## SiH2Cl adsorbed on Ru/Si-terminated CsCl-type RuSi(110)
rev-vdW-DF2 results
net QTAIM charge on the adsorbate: 0.05 e
work-function difference between the surface with and without the adsorbate, one adsorbate per 0.97 nm²: 0.19 eV
highest adsorbate normal-mode frequency (harmonic approximation): 2122 cm^-1

## amorphous multicomponent oxide with In, Ga and Zn cations in a mole ratio of 4:1:1, Ga atom (bonded to 5 O; 3.33 Å from the defect) at interstitial H (charge -1; as H on metal; nearest metals Zn at 1.8 Å, In at 1.8 Å, In at 2.8 Å, Ga at 2.9 Å and In at 3.0 Å)
DFT-r2SCAN results
remark: such values missed their lab check; a learned potential made the glass; usually not the lowest form at this charge
⁷¹Ga quadrupolar coupling constant C_Q: 8.2 MHz
quadrupolar asymmetry: 0.74

## clean α-Al2O3(0001) slab, surface O atom (bonded to 5 Al; 2.2 Å below the adsorbate-free surface's top heavy atom; one of 2 alike) beside reacted CF3COOH (split into C2F3O2 (on Al) and H (on O)), surface concentration Γ = 0.73 nm⁻²
r2SCAN+rVV10 results
remark: other products may be lower
shortest O–Al bond length: 1.88 Å
longest O–Al bond: 2.09 Å

## (21-31) twin boundary in hcp Ru with C solute, area per solute atom of 0.93 nm²
RPBE results
remark: the same calculation in r2SCAN missed its lab check
minimum segregation energy over all sites, relative to an interstitial site in bulk Ru (negative if bound): -1.27 eV

## a free-standing (010) film of 6 cation layers cut from polar orthorhombic (Pca21) ZrO2, polar axis c, with 1 × (O replaced by 2 Cl) on each face per 27 Å² cell
r2SCAN+rVV10 results
remark: not checked against measurements; the k-mesh can miss a band edge
E_vac − E_CBM(bulk) averaged over both faces: 4.53 eV

## gaseous SO2F, name: fluorodioxosulfur
PBE0-D3(BJ)//ωB97X-D3(BJ) results
remark: this method's mean absolute error is over its lab check's limit
adiabatic electron affinity: 3.67 eV

## gaseous Ti(NMe2)4, name: tetrakis(dimethylamido)titanium (TDMAT)
ωB97X-D3(BJ) results
r(Ti-N) (center to ligand): 1.897 Å
smallest N–Ti–N bond angle: 109 °
largest N–Ti–N bond angle: 110 °

## N-decorated O vacancy near the interface of amorphous Al2O3 on amorphous SiO2, 0.6 Å into the a-Al2O3 from interface 1
DFT-r2SCAN results
remark: one site in one model; includes a wider rearrangement of the stack; the same calculation in HSE06 missed its lab check
0/-1 trap level above the valence band edge of amorphous Al2O3: 2.51 eV